CaSe5Sn4 [Immm] by HSE06 => calculated electronic band gap 0.29 eV
AlNbNi [Imma] by r²SCAN => plasma frequency ωp 2.73 eV, RMS Fermi velocity 2.95 ×10⁵ m/s, product of resistivity and mean free path 21.6 ×10⁻¹⁶ Ω m², ħω_p,min 2.66 eV, largest principal plasma frequency 2.82 eV, electrical resistivity times electron mean free path (ρ·λ) for transport along the best axis 19.8 ×10⁻¹⁶ Ω m²
Ca2ORa2Sb2 [I4/mmm] by r2SCAN+rVV10 => energy separation ΔE to the next valence band 0.00 eV
Na2USb2S6 [C2/m] by r2SCAN+rVV10 => net spin moment 0.00 μ_B/atom
GaLa2Zn7 [P-4m2] by r²SCAN => K0 76 GPa
FrPbAs [R3m] by r2SCAN shifted to the HSE06 gap+SOC => ordinary refractive index at 589 nm 3.81, refractive index along the c axis at 589 nm 3.22
P3-NaS2V by HSE06 => calculated direct band gap 1.68 eV
B10Rh14Sr5 [Fmmm] by r²SCAN (remark: metallic, and in good metals electrons carry most of the heat) => Wiedemann–Franz estimate of the electron thermal conductivity in PBEsol at 300 K 32 W/m·K, Pugh's ductility index (B/G) 1.86, speed of longitudinal sound waves 6.16 km/s, transverse wave speed cT 3.45 km/s, vm 3.84 km/s, Debye temperature (ΘD) 477 K, minimum phonon thermal conductivity 1.3 W/m·K
BiF4 [I41/amd] by r²SCAN => K0 54 GPa
RhRuZr2 [P4/mmm] by r²SCAN => mean Bader effective charge QB of Zr 1.56 e, mean Bader effective charge QB of Ru -1.56 e, mean Bader effective charge QB of Rh -1.57 e
Fe2IrNi6 [C2/m] by r²SCAN => magnitude of the Fe spin magnetic moment with spin-orbit coupling 3.11 μB, magnitude of the Ni spin magnetic moment with spin-orbit coupling 0.78 μB, magnitude of the Ir spin magnetic moment with spin-orbit coupling 0.57 μB, total spin magnetization with SOC 10.87 μB per formula unit
In5PdSr [P4/mmm] by r²SCAN => E_f -0.45 eV per atom
Ta4GeB [P4/mcc] by r²SCAN => E_f -0.52 eV per atom
PtRh3Si4Y2 [P-4m2] by r²SCAN => spectral width of the indefinite-permittivity range 0.00 eV, mean interband ε″ (800–2500 nm) 41
Co2ZrGe4O12 [P4/nbm] by HSE06 => calculated direct band gap 4.09 eV
Al2CuNi4 [P2_1/m] by r²SCAN => unscreened free-carrier plasma energy ħω_p 4.48 eV, minimum principal-axis bare plasma energy ħω_p,min 4.41 eV, lowest volume plasmon energy Ep 16.17 eV, negative of the ratio of the real to the imaginary part of the permittivity at 633 nm 0.37, fraction of incident sunlight absorbed by an opaque specimen 36 %, VLT (10 nm film) 28 %
Cd2HgS3 [Cc] by r2SCAN+rVV10 => valence-band hole effective mass at an angle of 2° to the reciprocal axis c* 0.74 m_0, mh at 2° to [100] 0.86 m_0, hole effective mass along the b axis 0.88 m_0
Tl2Sn2S5 [C2/c] by r2SCAN+rVV10 => K0 35 GPa
Au2GaZn [C2/c] by r²SCAN => (ρλ)_max (worst transport axis) 12.7 ×10⁻¹⁶ Ω m²
BiCsF4 [Cmcm] by r2SCAN+SOC => magnitude of the valence-band spin splitting 0.00 meV, VB spin-splitting coefficient α 0.00 eV Å, conduction-band spin splitting Δc 0.00 meV, conduction-band spin-splitting coefficient α 0.00 eV Å
CrO6PtTi [P4_2nm] by r²SCAN => first-neighbor distance r(Cr–O) 1.90 angstrom, first-neighbor distance r(Ti–O) 1.93 angstrom, first-neighbor distance r(Pt–O) 1.98 angstrom
MgO12W4 [P-42m] by r2SCAN+U => net spin moment 0.00 μ_B/atom
SrMnCoAs2 [I-4m2] by HSE06 => calculated electronic band gap 0.18 eV
AuPd6Sn2 [C2/m] by r²SCAN => first-neighbor distance r(Pd–Sn) 2.65 angstrom, first-neighbor distance r(Pd–Au) 2.75 angstrom